Calculated properties

According to rev-vdW-DF2, I8PdPt in Pmmm, no. 47 has a formation enthalpy of -0.10 eV per atom.
At the r²SCAN level, Cd7LuNi in Cmcm, no. 63 shows a formation enthalpy of -0.12 eV per atom.
At the r²SCAN level, Pt3Sc2Ti in Cmmm, no. 65 shows a formation enthalpy of -1.17 eV per atom.
At the r²SCAN+rVV10 level, indium oxyhydroxide in Pmn21, no. 31 shows a formation enthalpy of -1.63 eV per atom.
According to r²SCAN, lithium zinc phosphate in Pnma, no. 62 has a formation enthalpy of -2.31 eV per atom.
According to r²SCAN, Li3NbO3 in P-6m2, no. 187 has a formation enthalpy of -2.15 eV per atom.
At the r²SCAN level, alpha-MgNa2Pb shows a formation enthalpy of -0.25 eV per atom.
At the r²SCAN level, AlHf3N in Cmcm, no. 63 shows a formation enthalpy of -1.05 eV per atom.